Within GGA-PBEsol, baddeleyite-type TiO2 (+3% biaxial strain in the (001) plane) is found to have a lowest optical phonon at the zone centre (negative if imaginary) of 129.0 cm⁻¹.

Within PET-OMAD-S (machine-learned potential), Al3As2Sb in I-4m2 (at 4 GPa) is found to have a mean lattice thermal conductivity at 300 K of 25.98 W/(m K), a lattice thermal conductivity across the c axis at 300 K of 29.22 W/(m K) and a mean lattice thermal conductivity at 300 K with a single isotope of each element of 26.27 W/(m K).

Within SevenNet-0 (machine-learned potential), KNa2TlBrCl3 in Pm (-3% biaxial strain in the (001) plane) is found to have a lowest optical phonon at the zone centre (negative if imaginary) of 44.12 cm⁻¹.

Within HSE, Ga2TaAsO8 in Cmmm (-3.6% biaxial strain in the (010) plane) is found to have a computed band gap of 3.62 eV.

Within r²SCAN, YAuAl2 in Cmcm is found to have a density of 7.304 g/cm³, a mean distance to the nearest neighbour of 2.723 Å, a lattice constant a of 4.409 Å, a lattice constant b of 10.30 Å, a lattice constant c of 6.804 Å and a mean distance from the Au site to its 9 nearest neighbours of 2.812 Å.

Li2IrSb in F-43m was studied in WC, where its lowest optical phonon at the zone centre (negative if imaginary) equals 145.8 cm⁻¹.

Within mBEEF, the sodium lithium tantalum sulfide NaLiTa2S4 in P-3m1 (-0.5% biaxial strain in the (0001) plane) is found to have an energy relative to the unstrained cell of 0.655 meV/atom and a mean in-plane stress, positive in tension of -1.179 GPa.

Within CHGNet 0.3.0 (machine-learned potential), the gold oxide Au3O in P-31m is found to have a volume of 16.5 Å³ per atom.